Compound; Symmetry; Case; Method; Remark; Phonon thermal conductivity at 300 K and a defect density of 1 × 10¹⁷ cm⁻³ [W/m-K]; κ_L at 300 K with 1 × 10¹⁸ defects/cm³ [W/m-K]; 300 K lattice thermal conductivity at a defect density of 1E19 cm-3 [W/m-K]; Phononic thermal conductivity at 300 K with 1 × 10²⁰ defects per cubic centimeter [W/m-K]
3C-CSi; F4̄3m, #216; Pt_C, defect charge +1, spin moment 1 μ_B, phonon-electron scattering not included; HSE06 (partly with r2SCAN force constants) + T-matrix and Boltzmann transport; "the same calculation in r2SCAN missed its lab check on dopants that give free carriers; the defect's scattering is probably a little low; leaves out scattering by the defect's spin or reorientation; from a small supercell, whose images affect the defect strongly"; 537; 510; 387; 156